Task: estimate the hybrid DFT (HSE06) result for Ca substituting for Hf complexed with F substituting for O in monoclinic hafnium dioxide [P2_1/c] (charge 0, spin 1/2, on the O site with 3 Hf at a mean 2.08 Å, about C1 symmetry, nucleus: F with 2 Hf at 2.09 to 2.22 Å and 1 Ca at 2.23 Å, part of the defect, 2.94 Å from the atom with the most spin) (remark: this charge is never the stable one).
Answer: site spin magnetisation (Voronoi-cell integration) 0.001 electrons

Q: What does DD-PBE0 on HSE06 geometries give for Ga on Si's site next to interstitial O in 4H-SiC [P63mc] (4H polytype, charge 0, spin 1/2, on the quasi-cubic site of Si, about Cs symmetry, nucleus: Si with 4 C at 1.81 to 1.88 Å, 1.81 Å from the atom with the most spin, mean of 2 alike)?
A: The site spin magnetisation (Voronoi-cell integration) is 0.009 electrons.

Q: What does DD-PBE0 on HSE06 geometries give for Sc substituting for Sn in rutile stannic oxide [P4_2/mnm] (charge 0, spin 1/2, about Cs symmetry, nucleus: Sc with 6 O at 2.02 to 2.26 Å, part of the defect, 2.26 Å from the atom with the most spin)?
A: The site spin magnetisation (Voronoi-cell integration) is -0.009 electrons.

Q: What does DD-PBE0 on HSE06 geometries give for Ga on Al's site next to S on N's site in wurtzite AlN [P63mc] (charge 0, spin 1/2, about Cs symmetry, nucleus: Al with 4 N at 1.89 to 1.92 Å, 2.64 Å from the atom with the most spin, mean of 2 alike)?
A: The site spin magnetisation (Voronoi-cell integration) is 0.078 electrons.

Task: estimate the PBEsol on HSE06 geometries result for Se on Si's site next to interstitial O in diamond cubic Si [Fd-3m] (charge +1, spin 1/2, about Cs symmetry, nucleus: Si with 3 Si at 2.34 Å and 1 Se at 2.43 Å, 4.22 Å from the atom with the most spin) (remark: probably depends on the cell's size).
Answer: site spin magnetisation (Voronoi-cell integration) 0.056 electrons

Task: estimate the PBEsol on HSE06 geometries result for Sc on Hf's site next to Y on Hf's site in HfZrO4 [Pc] (polar orthorhombic phase, Hf and Zr in alternate (001) planes, charge -1, spin 1/2, about C1 symmetry, nucleus: Y with 7 O at 2.16 to 2.43 Å, part of the defect, 2.43 Å from the atom with the most spin) (remark: this charge is never the stable one).
Answer: site spin magnetisation (Voronoi-cell integration) 0.004 electrons

Task: estimate the r2SCAN on HSE06 geometries result for a Pt interstitial defect in zinc-blende gallium(III) arsenide (charge +1, spin 1/2, about C1 symmetry, nucleus: Pt with 3 As at 2.36 to 2.62 Å and 3 Ga at 2.43 to 2.73 Å, part of the defect, 2.36 Å from the atom with the most spin).
Answer: site spin magnetisation (Voronoi-cell integration) 0.153 electrons

Q: What does hybrid DFT (HSE06) give for Co substituting for La in hexagonal lanthanum(III) oxide (charge +1, spin 5/2, about C3v symmetry, nucleus: La with 7 O at 2.34 to 2.82 Å, 5.34 Å from the atom with the most spin)?
A: The site spin magnetisation (Voronoi-cell integration) is 0.000 electrons.

Task: estimate the PBEsol on HSE06 geometries result for a P-on-In antisite defect complexed with a P-on-In antisite defect in zinc-blende indium(III) phosphide [F-43m] (charge +1, spin 1/2, about C1 symmetry, nucleus: P with 3 In at 2.55 to 2.56 Å and 1 P at 2.63 Å, with the most spin) (remark: this charge is never the stable one).
Answer: site spin magnetisation (Voronoi-cell integration) 0.268 electrons

Q: What does PBEsol on HSE06 geometries give for P substituting for Ge complexed with an O interstitial defect in zinc-blende Si0.5Ge0.5 (an ordered alloy, charge 0, spin 1/2, about Cs symmetry, nucleus: Si with 1 P at 2.32 Å and 3 Ge at 2.37 to 2.41 Å, 2.32 Å from the atom with the most spin, mean of 2 alike) (remark: this charge is never the stable one; probably depends on the cell's size; sensitive to the k-mesh)?
A: The site spin magnetisation (Voronoi-cell integration) is 0.051 electrons.

Task: estimate the DD-PBE0 on HSE06 geometries result for Al on Si's site next to Al on Si's site in ZrSiO4 [I41/amd] (charge -1, spin 1/2, about Cs symmetry, nucleus: Al with 4 O at 1.70 to 1.81 Å, part of the defect, 1.81 Å from the atom with the most spin) (remark: this charge is never the stable one).
Answer: site spin magnetisation (Voronoi-cell integration) -0.005 electrons

Q: What does DD-PBE0 on HSE06 geometries give for Mn substituting for Ti in rutile titania [P4_2/mnm] (charge 0, spin 3/2, about D2h symmetry, nucleus: Mn with 6 O at 1.90 to 1.93 Å, part of the defect and with the most spin)?
A: The site spin magnetisation (Voronoi-cell integration) is 2.835 electrons.